Hf2TiTe6 [C2/m] | LDA | electronic DOS in a window of about ±0.2 eV centered on the Fermi energy: 0.358 states/eV per atom
B4SbAsP2 [Pm], +3% shear strain between [010] and [001] | PBEsol (remark: doubtful: the gap is so narrow that the bands may be inverted) | effective mass of electrons: 0.31 m0
trigonal AgIrS2 [P-3m1] | r2SCAN+D3(BJ) | cell volume per atom: 17.2 Å³ per atom
rhombohedral LiVSe2 [R3m], under biaxial strain of -0.75% in the (0001) plane | mBJ (remark: doubtful) | hole eff. mass (directional harmonic avg.): 1.467 m0